When 3C-SiC (-3.6% isotropic strain within the (001) plane) is calculated with GFN1-xTB (tight binding), the elastic strain energy is 33.54 meV per atom and the direction-averaged in-plane stress σip (positive for tension) is -13.67 GPa.
We ran SevenNet-l3i5 (machine-learned potential) on fcc Cu (+0.75% isotropic strain within the (001) plane) and found that its elastic strain energy is 0.406 meV per atom and its direction-averaged in-plane stress σip (positive for tension) is 0.716 GPa.